Simulation summary

DFT-PBEsol run on PtCo3Si4 in R3 finished: formation energy = -0.62 eV/atom
PET-OMAD-S (machine-learned potential) run on ZrVC in #12 finished: lowest ω_opt(Γ) (< 0 if imaginary) = 157.8 1/cm
DD-RSH-CAM run on AlB2N2P in #119, +3% uniaxial strain along [001] finished: calculated min. direct gap = 2.393 eV
DFT-PBEsol run on FrKTiCl6 in F-43m finished: formation energy = -1.87 eV/atom